formula & symmetry & system & method & remark & result \\
\hline
Lu2VAsO8 & I-4m2 & - & LDA+U & - & isotropic shear modulus μ (Hill approximation) 63.75 GPa; aggregate Young's modulus Y (VRH) 169.0 GPa; single-crystal elastic constant C11 292.6 GPa; single-crystal elastic constant C12 57.21 GPa; single-crystal elastic constant C13 104.8 GPa; single-crystal elastic constant C33 356.8 GPa \\
TaHf2W3 & P4/mmm & - & PET-OMat-S (machine-learned potential) & - & ΔEf 0.09 eV/atom \\
PbCdSn2Se4 & C2/m & - & PET-OMat-S (machine-learned potential) & - & V/N 27.5 Å³/atom \\
ordered Sn0.25Ge0.75 & R3m & - & r²SCAN & - & V/N 25.8 Å³/atom \\
In2GaAuO6 & P-1 & on the lattice of ScIn2AuO6 & HSE & - & calculated VBM–CBM gap 2.60 eV \\
Nb2VB4 & Immm & - & SOGGA & - & calculated VBM–CBM gap 0.00 eV \\
ordered Mo0.75W0.25N & P-6m2 & +1.6% uniaxial strain along [11-20] & GGA-PBEsol & - & calculated VBM–CBM gap 0.00 eV \\
TeSO4 & Ima2 & - & MACE-MPA-0 (machine-learned potential) & - & isotropic shear modulus μ (Hill approximation) 17.74 GPa; aggregate Young's modulus Y (VRH) 45.26 GPa; ν_VRH 0.276; isotropic aggregate VP 3.845 km/s; polycrystalline shear wave velocity 2.140 km/s; Debye temperature from elastic constants 281.7 K \\
NbMo2Se2Te4 & P3m1 & at 3 GPa & DFT-LDA & - & electronic density of states near the Fermi level (within about 0.2 eV) 0.423 states/eV per atom \\
BaSrNCl & R3m & - & PET-MAD-S 1.6 (machine-learned potential) & - & V/N 25.5 Å³/atom \\
KBiTeSe & R3m & - & GGA-PBEsol & - & highest Γ-point phonon frequency of the simulation cell 144.4 cm-1 \\
HgZnGe2Bi4 & I-4 & - & GGA-PBEsol & without LO-TO splitting & maximum zone-center phonon frequency (no LO-TO splitting) 184 cm-1 \\